crystal & symmetry & system & method & principal ¹⁴N hyperfine value (smallest in size) [MHz] & principal ¹⁴N hyperfine value (middle in size) [MHz] & principal ¹⁴N hyperfine value (largest in size) [MHz] & core-polarization part of the isotropic ¹⁴N hyperfine coupling [MHz] \\
\hline
Al1 N1 & - & beryllium substituting for aluminum paired with yttrium substituting for aluminum, charge 0, spin 1/2, about C1 symmetry, nucleus: N with 1 Be at 1.83 Å, 2 Al at 1.92 to 1.94 Å and 1 Y at 2.19 Å, with the most spin & HSE06 hybrid DFT & 1.50 & 1.61 & 99.4 & -32.6 \\
beta-Si$_{3}$N$_{4}$ & P6$_{3}$/m, #176 & cadmium substituting for silicon, charge -1, spin 1/2, about Cs symmetry, nucleus: N with 3 Si at 1.74 to 1.77 Å, 2.87 Å from the atom with the most spin, mean of 2 alike & HSE06 hybrid DFT & 0.68 & 0.69 & 11.9 & -3.58 \\
Ga1 N1 & - & lithium substituting for gallium paired with a hydrogen interstitial defect, charge +1, spin 1, about Cs symmetry, nucleus: N with 4 Ga at 1.94 to 1.96 Å, 3.0 Å from the atom with the most spin, mean of 2 alike & HSE06 hybrid DFT & 0.05 & 0.07 & 5.12 & -1.66 \\
h-BN & P63/mmc & C on N's site next to C on N's site, at the measured lattice, charge -1, spin 1/2, about C2v symmetry, nucleus: N with 3 B at 1.43 to 1.46 Å, 2.54 Å from the atom with the most spin, mean of 2 alike & HSE06 hybrid DFT & -0.44 & -0.83 & 1.88 & -0.83 \\